{"formula": "gaseous WO2F", "case": "name: fluorodioxotungsten", "xc": "ωB97M-V//ωB97X-D3(BJ)", "W 5d character of the orbital vacated on vertical ionization [%]": 54, "W 6s character of the orbital vacated on vertical ionization [%]": 30, "O 2p character of the orbital vacated on vertical ionization [%]": 10, "weight of the vertical-ionisation hole orbital outside the span of the occupied free-atom shells [%]": 4, "root-mean-square radius of the orbital emptied on vertical ionisation [Å]": 1.4}
{"formula": "gaseous WO2Me", "case": "name: methyldioxotungsten", "xc": "ωB97M-V//ωB97X-D3(BJ)", "W 5d character of the orbital vacated on vertical ionization [%]": 55, "W 6s character of the orbital vacated on vertical ionization [%]": 24, "O 2p character of the orbital vacated on vertical ionization [%]": 14, "weight of the vertical-ionisation hole orbital outside the span of the occupied free-atom shells [%]": 6, "root-mean-square radius of the orbital emptied on vertical ionisation [Å]": 1.4}
{"formula": "gaseous W(CO)2(NH3)", "case": "name: amminedicarbonyltungsten", "xc": "ωB97M-V//ωB97X-D3(BJ)", "W 5d character of the orbital vacated on vertical ionization [%]": 64, "O 2p character of the orbital vacated on vertical ionization [%]": 20, "C 2p character of the orbital vacated on vertical ionization [%]": 13, "root-mean-square radius of the orbital emptied on vertical ionisation [Å]": 1.7}
{"formula": "gaseous W(CO)5(PH3)", "case": "name: pentacarbonyl(phosphine)tungsten", "xc": "ωB97M-V//ωB97X-D3(BJ)", "W 5d character of the orbital vacated on vertical ionization [%]": 64, "O 2p character of the orbital vacated on vertical ionization [%]": 18, "C 2p character of the orbital vacated on vertical ionization [%]": 12, "root-mean-square radius of the orbital emptied on vertical ionisation [Å]": 2.0}